Calculated properties

We ran r2SCAN+rVV10 on FeAlH3 [No. 63] and found that its distance between the nearest iron and hydrogen atoms is 1.53 Å and its distance between the nearest aluminum and hydrogen atoms is 2.11 Å. When Ba3NbF10 [No. 63] is calculated with r²SCAN, the EFG V_zz (Nb) is -10.3 ×10²¹ V/m², the Nb-site field-gradient asymmetry parameter is 0.30, the modulus of the niobium nuclear quadrupole coupling e²Qq/h is 79.5 MHz and the highest ν_NQR(Nb) is 13.2 MHz. When Ti3P [No. 82] is calculated with r²SCAN, the real permittivity ε′ at 633 nm is -0.80 and the Im(ε) at 633 nm is 22. We ran r2SCAN+U+rVV10 on RbTl2TiBr6 [P-1] and found that its saturation magnetization is 0.034 T. When BaAg3Al5 [Cmcm] is calculated with r²SCAN, the EFG V_zz (Ba) is -0.48 ×10²¹ V/m², the Ba-site field-gradient asymmetry parameter is 0.78, the modulus of the barium nuclear quadrupole coupling e²Qq/h is 2.74 MHz and the highest ν_NQR(Ba) is 1.50 MHz. We ran r2SCAN+rVV10 on LiPaTiSe4 [No. 74] and found that its Pa 6d partial density of states at the Fermi level per eV per Pa atom is 0.14, its Pa 5f partial density of states at the Fermi level per eV per Pa atom is 0.68, its Ti 3d partial density of states at the Fermi level per eV per Ti atom is 1.28 and its Se 4p partial density of states at the Fermi level per eV per Se atom is 0.037. We ran r²SCAN on ZrTa2Sn [Cmcm] and found that its Zr 4d partial density of states at the Fermi level per eV per Zr atom is 0.72, its Ta 5d partial density of states at the Fermi level per eV per Ta atom is 0.69, its Sn 5s partial density of states at the Fermi level per eV per Sn atom is 0.006 and its Sn 5p partial density of states at the Fermi level per eV per Sn atom is 0.10. We ran r²SCAN on Y4Ir4Ga [No. 12] and found that its width of the photon-energy range with hyperbolic dispersion is 0.00 eV and its average interband contribution to Im(ε) in the 800–2500 nm range is 36. When willemite-type zinc germanate is calculated with r²SCAN, the conduction-band effective mass is 0.31 m_e. We ran r²SCAN on Mg8IrGe2 [C2/m] and found that its ρλ figure of merit along the worst transport axis is 62.5 ×10⁻¹⁶ Ω m². When Mg4TiPd5 [No. 123] is calculated with r²SCAN, the avg. Bader vol. (Mg) is 5.6 Å³, the avg. Bader vol. (Ti) is 10.4 Å³ and the avg. Bader vol. (Pd) is 24.8 Å³. We ran r²SCAN on YMnSb3 [No. 57] and found that its calculated energy gap is 0.00 eV. We ran r2SCAN+rVV10 on GaZrBr7 [Pc] and found that its avg. Bader vol. (Ga) is 12.7 Å³, its avg. Bader vol. (Zr) is 13.3 Å³ and its avg. Bader vol. (Br) is 38.1 Å³. We ran r²SCAN on Sc3Mg2Ni2 [No. 65] (remark: metallic, and in good metals electrons carry most of the heat) and found that its ratio of bulk modulus to shear modulus is 2.16, its longitudinal wave speed c_L is 5.34 km s⁻¹, its shear wave velocity is 2.86 km s⁻¹, its Debye-averaged speed of sound is 3.19 km s⁻¹, its Debye temperature T_D is 353 K and its κ_min is 0.85 W m⁻¹ K⁻¹. We ran r2SCAN+rVV10 on K2Sc2Sb2O [No. 139] and found that its avg. Bader vol. (K) is 22.5 Å³, its avg. Bader vol. (Sc) is 11.3 Å³, its avg. Bader vol. (Sb) is 48.2 Å³ and its avg. Bader vol. (O) is 15.7 Å³. We ran r²SCAN on NbMnRhGa [No. 216] and found that its Ga 4s orbital occupancy per atom is 1.1, its centroid of the occupied Ga 4s PDOS (E_F = 0) is -7.83 eV, its Ga 4p orbital occupancy per atom is 2.6 and its centroid of the occupied Ga 4p PDOS (E_F = 0) is -3.72 eV.